{"compound": "Sn2Ge3", "space_group": "Imma", "method": "PBEsol", "remark": "metallic, and in good metals electrons carry most of the heat; the lattice part leaves out scattering by electrons, so may be too high", "lowest optical phonon at the zone centre (negative if imaginary) [cm⁻¹]": 37.36, "mean lattice thermal conductivity at 300 K [W/(m K)]": 14.98, "mean lattice thermal conductivity at 300 K with a single isotope of each element [W/(m K)]": 15.85}
{"compound": "Fe5SiAs", "space_group": "P4/mmm", "system": "biaxially strained by -3% in the (001) plane, cell otherwise fixed", "method": "HSE06", "net moment [μB/atom]": 1.86}
{"compound": "AlBP2", "space_group": "R3m", "system": "+2.4% shear deformation between [1-100] and [0001]", "method": "HSE06", "computed smallest direct gap [eV]": 2.388}
{"compound": "Si2SeS3", "space_group": "P-3m1", "method": "PET-OMat-S+D3(BJ) (machine-learned potential)", "shear modulus (Hill average) [GPa]": 22.04, "Young's modulus (Hill average) [GPa]": 56.33, "elastic constant C11 [GPa]": 183.4, "elastic constant C12 [GPa]": 45.30, "elastic constant C13 [GPa]": 17.11, "elastic constant C33 [GPa]": 23.88}
{"compound": "GaAl3P3Sb", "space_group": "Pmm2", "method": "evGW0@r2SCAN", "computed band gap [eV]": 1.58}
{"compound": "SbRh3", "space_group": "Pm-3m", "method": "r²SCAN", "energy of formation [eV/atom]": -0.27}
{"compound": "Cd4SSe3", "space_group": "Pmmm", "system": "on the lattice of Sn4SSe3", "method": "SevenNet-0 (machine-learned potential)", "remark": "without LO-TO splitting", "top optical phonon [cm-1]": 169}
{"compound": "BClBrI", "space_group": "P21/m", "system": "external pressure of 2 GPa", "method": "r2SCAN+D3(BJ)", "remark": "without LO-TO splitting", "top optical phonon [cm-1]": 884}
{"compound": "SnSi5", "space_group": "Imm2", "system": "[001] axis strained uniaxially by -4.5%", "method": "r²SCAN", "energy relative to the unstrained cell [meV/atom]": 15.72, "uniaxial stress, positive in tension [GPa]": -4.832}
{"compound": "ScAlN2", "space_group": "P4/mmm", "method": "PET-MAD-S 1.6 (machine-learned potential)", "volume [Å³/atom]": 10.0}
{"compound": "CuCoP", "space_group": "P4/nmm", "method": "HSE06", "net moment [μB/atom]": 0.22}
{"compound": "GeSi2", "space_group": "I41/amd", "system": "[100] axis strained uniaxially by -1%", "method": "GFN1-xTB (tight binding)", "volume [Å³/atom]": 22.7}
{"compound": "In3GaSe2S2", "space_group": "Cm", "method": "LDA", "remark": "without LO-TO splitting", "top optical phonon [cm-1]": 291}
{"compound": "CaMgZn2Al", "space_group": "I-4m2", "system": "under biaxial strain of +1.5% in the (001) plane", "method": "HSE06", "remark": "doubtful", "energy relative to the unstrained cell [meV/atom]": 1.357}
{"compound": "BeZnS2", "space_group": "Pmn21", "method": "r2SCANh", "computed band gap [eV]": 3.93}
{"compound": "IrIn6", "space_group": "P4/mmm", "system": "under biaxial strain of +3% in the (110) plane", "method": "PET-MAD-S 1.6 (machine-learned potential)", "lowest optical phonon at the zone centre (negative if imaginary) [cm⁻¹]": 12.41}